DFT results

| Compound | Symmetry | System | Theory | Remark | Result |
|---|---|---|---|---|---|
| MgMnRhPt | - | (110)-cut slab, thickness t ≈ 9 Å | r2SCAN meta-GGA | - | work function Φ 4.36 eV |
| trigonal CsLiTeBr₆ | P312 | - | GGA-PBEsol | - | low-frequency dielectric constant 8.6 |
| ScInSe2 | R3m | (11-20) surface, 9.6 Å film | SevenNet-0 (machine-learned potential) | - | surface energy per unit area 0.42 J/m^2 |
| (1 0 0)-oriented tetragonal Cu₈Ge surface | I4/mmm | film thickness 3.8 Å | GGA-PBEsol | doubtful | density of states within about 0.2 eV of the Fermi energy 0.380 states/eV per atom |
| orthorhombic Sc₃Mn₂PdGe₃ | Amm2 | - | HSE06 hybrid DFT | not the ground state | theoretical E_g 0.00 eV |
| (1 1 0)-oriented tetragonal RhPt₂Ni₂Al₅ surface | P4/mmm | film thickness 8.3 Å | HSE06 hybrid DFT | doubtful: it includes the strain energy of another functional's geometry | surface energy per unit area 1.49 J/m^2 |
| tetragonal TaMo₂B₂ | P4/mbm | - | GGA-PBEsol | - | volume 11.6 Å³ per atom |
| 2H-TaSe₂ | - | antimony substituting for selenium, dopant: Sb, 25% | DFT-LDA | - | density of states within about 0.4 eV of the Fermi energy 0.577 states/eV per atom |